Relaxed structures from a DFT study of Au on B's site at the As core of the 90° Shockley partial in BAs (F-43m)

They can include metastable forms and reference structures, such as a clean host or a free molecule. Learned potentials proposed many of the starting structures, and made any amorphous part.

The defect in the dipole's cell (As288AuB287, charge -1, net moment 1 μB), relaxed in r2SCAN:
576
Lattice="16.5858 -16.6472 0.0114 18.557 16.6472 -0.0169 0 0 13.5337" pbc="T T T"
As 17.326 -14.204 0.029
B 19.238 -13.499 0.027
As 13.291 -11.427 0.017
As 19.15 -11.429 0.019
B 15.242 -10.732 0.019
B 21.066 -10.714 0.013
As 9.286 -8.661 0.01
As 21.032 -8.665 0.01
As 15.205 -8.649 0.015
B 17.162 -7.966 0.015
As 22.965 -5.953 0.001
As 17.177 -5.89 0.015
B 24.906 -5.329 0.012
B 7.256 -5.165 0.01
B 13.266 -5.167 0.01
B 19.138 -5.209 0.013
As 24.913 -3.311 0.005
As 30.597 -3.184 0.018
As 7.188 -3.073 0.004
As 13.343 -3.082 0.012
As 19.217 -3.135 0.016
B 21.183 -2.462 0.012
B 3.209 -2.427 0.028
B 15.356 -2.412 0.014
As 21.378 -0.386 0.016
As 32.278 -0.362 0.025
As 15.576 -0.338 0.027
B 23.368 0.253 0.006
B 30.287 0.32 0.035
B 0.986 0.355 0.044
B 17.561 0.35 0.013
As 23.768 2.335 0.008
As 17.801 2.423 0.014
As 29.984 2.412 0.017
As 6.491 2.487 0.009
As 12.067 2.553 0.025
B 25.874 3.03 -0.002
B 19.793 3.113 0.014
B 31.933 3.137 0.008
B 14.004 3.178 0.012
As 14.08 5.228 0.009
As 19.898 5.19 0.01
B 16.023 5.905 0.008
B 21.883 5.871 0.012
B 27.854 5.868 -0.003
As 10.249 7.975 -0.009
As 16.052 7.968 0.007
As 21.909 7.96 0.007
B 12.185 8.646 0.01
B 17.993 8.663 0.005
B 23.878 8.658 0.006
As 12.166 10.691 0.018
As 17.97 10.736 0.005
As 23.858 10.756 0.003
B 14.083 11.4 0.004
B 19.909 11.435 0.004
As 19.83 13.511 0.007
B 15.908 14.194 0.008
As 2.985 -0.337 0.072
B 6.741 0.393 0.081
B 11.606 0.57 0.297
B 9.952 0.564 0.993
As 9.328 2.541 1.529
As 10.303 -3 1.592
B 7.363 5.96 1.645
As 14.403 -14.206 1.715
B 16.331 -13.499 1.717
As 16.236 -11.427 1.711
As 22.039 -11.402 1.695
B 12.287 -10.729 1.708
B 18.171 -10.735 1.71
As 18.133 -8.665 1.706
As 23.929 -8.658 1.68
As 12.255 -8.636 1.7
B 8.294 -7.956 1.707
B 20.072 -7.976 1.704
B 25.873 -8.011 1.697
B 14.223 -7.948 1.709
As 25.864 -5.983 1.704
As 14.235 -5.861 1.709
As 20.083 -5.916 1.705
As 8.29 -5.83 1.697
B 22.027 -5.253 1.699
B 27.772 -5.261 1.721
B 16.215 -5.188 1.709
B 10.281 -5.118 1.651
As 22.086 -3.195 1.703
As 27.724 -3.194 1.736
As 4.239 -3.1 1.72
As 16.294 -3.11 1.714
B 24.03 -2.572 1.706
B 29.631 -2.505 1.71
B 6.196 -2.363 1.731
B 12.386 -2.35 1.686
B 18.279 -2.428 1.709
As 24.211 -0.524 1.694
As 29.33 -0.46 1.697
As 18.464 -0.353 1.715
B 20.449 0.333 1.699
B 14.695 0.365 1.73
B 33.219 0.353 1.699
As 14.904 2.441 1.705
As 20.749 2.403 1.702
As 3.639 2.453 1.711
As 26.911 2.532 1.709
B 16.868 3.126 1.706
B 22.798 3.065 1.7
B 28.931 3.116 1.699
B 5.517 3.191 1.691
B 11.18 3.303 1.686
As 16.97 5.199 1.699
As 22.869 5.159 1.699
As 28.88 5.204 1.695
As 11.206 5.308 1.692
B 24.872 5.83 1.703
B 13.143 5.936 1.696
B 18.933 5.891 1.699
As 13.156 7.975 1.697
As 18.967 7.968 1.697
As 24.882 7.957 1.696
B 15.086 8.663 1.696
B 20.926 8.663 1.696
As 15.061 10.723 1.694
As 20.907 10.748 1.696
B 16.984 11.426 1.694
B 22.861 11.459 1.696
As 16.902 13.497 1.691
B 18.818 14.204 1.694
As 18.605 16.296 1.701
As 12.73 -0.279 1.77
Au 26.72 0.072 1.838
B 3.962 0.375 1.774
As 6.03 -0.265 1.871
As 9.848 -0.233 3.03
B 9.401 -2.296 3.293
B 30.296 0.322 3.339
B 8.35 3.273 3.251
As 8.332 5.295 3.316
As 17.33 -14.203 3.409
B 19.24 -13.493 3.41
As 13.293 -11.429 3.4
As 19.15 -11.428 3.402
B 15.244 -10.734 3.403
B 21.07 -10.727 3.395
As 9.285 -8.662 3.401
As 15.207 -8.652 3.399
As 21.034 -8.673 3.393
B 17.162 -7.968 3.399
B 22.966 -7.995 3.38
B 11.257 -7.937 3.389
As 22.964 -5.958 3.392
As 17.179 -5.892 3.398
As 11.259 -5.822 3.372
B 24.906 -5.336 3.397
B 13.254 -5.152 3.401
B 19.138 -5.209 3.397
B 7.307 -5.105 3.398
As 24.905 -3.32 3.412
As 30.61 -3.188 3.392
As 13.309 -3.058 3.411
As 19.217 -3.137 3.397
As 7.294 -2.968 3.394
B 21.18 -2.464 3.393
B 3.192 -2.431 3.403
B 15.338 -2.405 3.41
As 21.36 -0.384 3.378
As 32.294 -0.363 3.376
As 2.966 -0.339 3.419
As 15.548 -0.331 3.449
B 23.342 0.266 3.362
B 0.989 0.357 3.398
B 11.791 0.396 3.446
B 17.55 0.352 3.423
As 23.768 2.339 3.395
As 17.801 2.425 3.399
As 29.986 2.412 3.379
As 12.031 2.482 3.374
As 6.468 2.555 3.397
B 25.882 3.018 3.43
B 13.98 3.141 3.393
B 19.796 3.114 3.391
B 31.936 3.135 3.387
As 25.86 5.145 3.427
As 14.068 5.208 3.386
As 19.9 5.194 3.389
B 16.016 5.892 3.389
B 21.887 5.877 3.386
B 27.856 5.866 3.394
B 10.253 5.964 3.376
As 10.251 7.989 3.385
As 16.047 7.959 3.385
As 21.917 7.971 3.385
B 12.189 8.649 3.384
B 17.989 8.657 3.387
B 23.892 8.677 3.385
As 12.174 10.691 3.389
As 17.967 10.73 3.384
As 23.885 10.789 3.382
B 14.09 11.398 3.388
B 19.904 11.43 3.385
As 19.821 13.506 3.383
B 15.919 14.193 3.379
B 26.794 -2.621 3.551
B 6.923 0.56 3.695
As 26.46 -0.658 4.09
B 8.568 0.555 4.404
As 9.191 2.52 4.93
As 10.29 -2.998 5.044
As 24.185 -0.588 4.996
B 7.371 5.947 5.033
As 14.401 -14.212 5.098
B 16.33 -13.504 5.102
As 16.236 -11.43 5.096
As 22.037 -11.393 5.094
B 12.288 -10.739 5.092
B 18.171 -10.736 5.095
As 18.132 -8.667 5.092
As 23.936 -8.661 5.068
As 12.255 -8.644 5.082
B 8.29 -7.955 5.091
B 14.223 -7.953 5.089
B 20.071 -7.979 5.087
B 25.874 -8 5.088
As 25.875 -5.972 5.096
As 14.238 -5.867 5.087
As 20.08 -5.92 5.089
As 8.289 -5.835 5.087
B 22.02 -5.257 5.084
B 27.819 -5.34 5.118
B 16.218 -5.192 5.09
B 10.273 -5.118 5.069
As 22.063 -3.21 5.092
As 4.219 -3.118 5.086
As 16.303 -3.115 5.092
B 23.991 -2.605 5.091
B 29.66 -2.51 5.088
B 6.154 -2.367 5.084
B 18.289 -2.428 5.09
B 12.337 -2.345 5.124
As 18.494 -0.353 5.096
As 29.51 -0.406 5.064
B 20.476 0.339 5.079
B 33.239 0.348 5.069
B 3.843 0.371 5.125
As 27.01 2.348 5.146
As 14.889 2.44 5.094
As 20.747 2.411 5.08
As 3.636 2.46 5.092
B 16.864 3.122 5.088
B 22.778 3.082 5.068
B 28.971 3.097 5.096
B 5.521 3.21 5.094
B 11.13 3.174 5.061
As 11.179 5.233 5.062
As 16.968 5.197 5.082
As 22.861 5.174 5.078
As 28.887 5.186 5.083
B 13.124 5.899 5.074
B 18.933 5.887 5.081
B 24.853 5.872 5.091
As 13.148 7.95 5.073
As 18.966 7.964 5.078
As 24.873 7.976 5.082
B 15.084 8.642 5.075
B 20.924 8.656 5.078
As 15.067 10.7 5.07
As 20.903 10.74 5.075
B 16.988 11.42 5.074
B 22.853 11.447 5.074
As 16.913 13.493 5.069
B 18.83 14.202 5.076
As 18.636 16.297 5.077
As 27.809 -3.319 5.151
As 5.795 -0.285 5.175
As 12.498 -0.256 5.247
B 14.578 0.372 5.153
B 27.588 0.309 5.374
As 8.672 -0.264 6.41
B 9.134 -2.326 6.668
As 21.412 -0.379 6.75
B 23.433 0.296 6.736
As 23.757 2.365 6.745
B 8.346 3.251 6.663
As 8.323 5.277 6.719
As 17.332 -14.204 6.796
B 19.242 -13.496 6.795
As 13.29 -11.439 6.786
As 19.155 -11.425 6.787
B 15.241 -10.735 6.788
B 21.071 -10.707 6.781
As 9.283 -8.67 6.783
As 15.204 -8.653 6.784
As 21.041 -8.654 6.778
B 11.257 -7.955 6.77
B 17.161 -7.965 6.784
B 22.978 -7.971 6.762
As 17.178 -5.889 6.784
As 22.987 -5.924 6.773
As 11.271 -5.847 6.753
B 24.935 -5.271 6.785
B 7.254 -5.163 6.778
B 13.263 -5.17 6.778
B 19.139 -5.205 6.781
As 24.97 -3.219 6.796
As 30.645 -3.223 6.764
As 7.186 -3.072 6.772
As 13.342 -3.083 6.78
As 19.218 -3.13 6.786
B 26.922 -2.601 6.847
B 21.185 -2.455 6.779
B 3.209 -2.427 6.793
B 15.356 -2.413 6.782
As 32.359 -0.373 6.767
As 2.99 -0.337 6.839
As 15.581 -0.338 6.797
B 30.415 0.291 6.752
B 0.996 0.355 6.811
B 6.739 0.393 6.848
B 17.571 0.351 6.783
As 17.804 2.423 6.78
As 30.007 2.372 6.785
As 6.49 2.486 6.776
As 12.067 2.552 6.792
B 25.835 3.027 6.77
B 19.798 3.112 6.776
B 31.944 3.129 6.783
B 14.004 3.177 6.777
As 25.851 5.143 6.767
As 14.081 5.227 6.772
As 19.897 5.19 6.775
B 10.251 5.937 6.752
B 16.024 5.905 6.773
B 21.881 5.869 6.773
B 27.845 5.853 6.768
As 10.254 7.967 6.759
As 16.053 7.966 6.77
As 21.908 7.96 6.772
B 12.199 8.612 6.773
B 17.994 8.661 6.77
B 23.874 8.663 6.774
As 12.195 10.641 6.781
As 17.973 10.733 6.768
As 23.855 10.759 6.769
B 14.106 11.37 6.761
B 19.91 11.433 6.77
As 19.832 13.51 6.771
B 15.943 14.18 6.765
As 27.269 -0.594 7.13
B 11.605 0.569 7.064
B 9.952 0.563 7.76
As 9.328 2.538 8.296
As 23.932 -8.658 8.446
B 10.279 -5.117 8.418
As 10.303 -3 8.359
As 29.486 -0.556 8.369
B 7.363 5.959 8.411
As 14.415 -14.213 8.483
B 16.338 -13.499 8.486
As 16.24 -11.427 8.478
As 22.041 -11.401 8.463
B 12.259 -10.777 8.474
B 18.175 -10.731 8.477
As 12.238 -8.665 8.467
As 18.138 -8.659 8.473
B 8.291 -7.954 8.473
B 14.212 -7.965 8.475
B 20.079 -7.964 8.47
B 25.874 -8.014 8.46
As 25.874 -5.986 8.468
As 14.229 -5.87 8.476
As 20.096 -5.899 8.471
As 8.289 -5.83 8.463
B 27.815 -5.362 8.486
B 16.211 -5.192 8.476
B 22.045 -5.222 8.465
As 27.822 -3.348 8.513
As 22.116 -3.153 8.469
As 4.236 -3.099 8.488
As 16.293 -3.111 8.481
B 29.708 -2.59 8.466
B 24.069 -2.494 8.479
B 6.193 -2.363 8.499
B 18.282 -2.427 8.477
B 12.386 -2.35 8.453
As 18.492 -0.353 8.479
As 24.248 -0.408 8.455
As 12.731 -0.28 8.537
B 20.501 0.336 8.467
B 26.195 0.293 8.541
B 33.241 0.346 8.467
B 3.96 0.375 8.544
B 14.697 0.367 8.497
As 26.745 2.32 8.495
As 14.906 2.442 8.472
As 20.757 2.407 8.467
As 3.639 2.453 8.479
B 28.881 2.978 8.465
B 16.871 3.127 8.473
B 22.794 3.07 8.466
B 5.517 3.191 8.459
B 11.18 3.3 8.453
As 28.833 5.122 8.459
As 16.97 5.2 8.467
As 22.866 5.164 8.464
As 11.208 5.302 8.459
B 24.864 5.845 8.469
B 13.148 5.924 8.464
B 18.933 5.89 8.467
As 13.166 7.957 8.466
As 18.966 7.968 8.465
As 24.877 7.964 8.462
B 15.092 8.655 8.464
B 20.925 8.661 8.464
As 15.073 10.711 8.464
As 20.906 10.747 8.464
B 16.993 11.42 8.462
B 22.858 11.462 8.463
As 16.916 13.488 8.46
B 18.827 14.201 8.463
As 18.62 16.293 8.473
As 6.028 -0.266 8.64
As 9.847 -0.234 9.796
B 8.35 3.271 10.017
B 22.969 -7.986 10.143
As 11.257 -5.826 10.136
B 9.401 -2.295 10.06
As 32.293 -0.375 10.132
B 30.29 0.302 10.127
As 29.982 2.381 10.143
As 12.031 2.482 10.142
B 31.932 3.122 10.146
As 8.332 5.292 10.081
B 10.253 5.959 10.142
As 10.254 7.981 10.149
As 23.883 10.792 10.149
As 17.331 -14.204 10.179
B 19.241 -13.493 10.179
As 13.286 -11.444 10.164
As 19.152 -11.427 10.168
B 15.239 -10.739 10.167
B 21.072 -10.724 10.161
As 9.282 -8.672 10.161
As 15.205 -8.657 10.164
As 21.038 -8.668 10.159
B 17.162 -7.967 10.164
B 11.251 -7.944 10.153
As 17.181 -5.891 10.163
As 22.973 -5.945 10.153
B 24.911 -5.312 10.151
B 13.252 -5.154 10.167
B 19.142 -5.203 10.162
B 7.306 -5.103 10.164
As 24.944 -3.284 10.158
As 30.636 -3.207 10.179
As 13.309 -3.059 10.177
As 19.225 -3.129 10.162
As 7.293 -2.968 10.161
B 26.865 -2.634 10.17
B 3.19 -2.431 10.174
B 15.339 -2.405 10.176
B 21.19 -2.449 10.16
As 26.721 -0.617 10.221
As 21.403 -0.373 10.176
As 2.962 -0.34 10.193
As 15.555 -0.332 10.213
B 23.392 0.299 10.17
B 0.982 0.355 10.177
B 11.791 0.397 10.212
B 17.563 0.352 10.186
As 17.806 2.425 10.166
As 23.743 2.362 10.188
As 6.468 2.554 10.164
B 25.826 3.026 10.201
B 13.981 3.141 10.162
B 19.802 3.112 10.162
As 25.848 5.142 10.176
As 14.069 5.207 10.158
As 19.901 5.193 10.158
B 16.016 5.893 10.16
B 21.887 5.874 10.158
B 27.844 5.85 10.154
As 16.047 7.959 10.158
As 21.917 7.97 10.154
B 12.2 8.619 10.157
B 17.99 8.657 10.158
B 23.889 8.683 10.151
As 12.193 10.646 10.164
As 17.967 10.73 10.157
B 14.1 11.382 10.162
B 19.904 11.429 10.156
As 19.82 13.505 10.156
B 15.935 14.183 10.152
B 6.922 0.559 10.463
B 8.568 0.555 11.171
B 27.547 0.314 11.743
As 9.191 2.52 11.697
As 23.933 -8.664 11.83
As 12.254 -8.645 11.845
B 25.872 -8.003 11.846
As 25.867 -5.977 11.848
B 22.023 -5.251 11.845
B 10.274 -5.118 11.833
As 27.79 -3.311 11.847
As 22.076 -3.198 11.847
As 10.291 -2.999 11.809
B 24.011 -2.594 11.848
As 29.458 -0.405 11.845
As 26.996 2.353 11.841
B 28.959 3.099 11.843
B 11.13 3.175 11.828
As 11.179 5.234 11.831
As 28.883 5.187 11.841
B 7.37 5.945 11.797
B 13.124 5.9 11.849
B 24.852 5.875 11.847
As 18.966 7.964 11.848
As 24.873 7.977 11.843
B 20.925 8.656 11.847
As 20.903 10.74 11.845
B 16.983 11.424 11.849
B 22.854 11.446 11.843
As 14.391 -14.212 11.865
B 16.325 -13.507 11.867
As 16.233 -11.431 11.861
As 22.036 -11.395 11.86
B 12.285 -10.74 11.853
B 18.169 -10.737 11.859
As 18.131 -8.667 11.856
B 8.29 -7.955 11.852
B 14.223 -7.954 11.854
B 20.071 -7.978 11.851
As 14.238 -5.867 11.852
As 20.082 -5.917 11.852
As 8.289 -5.835 11.851
B 27.807 -5.333 11.852
B 16.218 -5.191 11.855
As 4.218 -3.119 11.856
As 16.305 -3.115 11.857
B 29.64 -2.502 11.853
B 6.154 -2.367 11.852
B 18.291 -2.427 11.855
B 12.337 -2.344 11.889
As 24.251 -0.57 11.867
As 18.497 -0.352 11.864
As 5.795 -0.285 11.944
B 20.478 0.339 11.859
B 33.193 0.347 11.855
B 3.842 0.371 11.894
B 14.579 0.372 11.917
As 14.89 2.44 11.862
As 20.747 2.41 11.86
As 3.635 2.459 11.86
B 16.865 3.122 11.855
B 22.776 3.082 11.868
B 5.52 3.209 11.86
As 16.968 5.197 11.851
As 22.861 5.174 11.855
B 18.933 5.886 11.85
As 13.146 7.951 11.853
B 15.082 8.646 11.851
As 15.062 10.706 11.854
As 16.906 13.498 11.853
B 18.823 14.203 11.852
As 18.611 16.295 11.854
As 12.499 -0.256 12.011
As 26.482 -0.625 13.125
As 8.673 -0.263 13.176
B 9.136 -2.327 13.435
B 8.347 3.253 13.429
B 22.965 -7.991 13.526
B 11.261 -7.948 13.535
As 11.273 -5.843 13.517
B 26.811 -2.617 13.48
As 25.857 5.15 13.515
As 8.323 5.28 13.485
B 10.251 5.943 13.519
